1. fluorine-terminated rutile SnO₂(110), terminal F 4.7 nm⁻², bridging F 4.7 nm⁻², etch step *SnF2 + *O + HF(g) + HF(g) → *SnF2-F + *O-H + HF(g) (HF splitting its H-F bond over SnF2 and O, with a second HF as the proton's relay), at a site with one Sn that starts bonded to O at 2.02, O at 2.02, O at 2.03, O at 2.03, F at 2.08 and F at 2.08 Å, 1.29 nm² cell: r2SCAN+rVV10 (remark: sensitive to the slab's thickness) length of the newly formed Sn–F bond in the product 1.92 Å, length of the newly formed O–H bond in the product 0.99 Å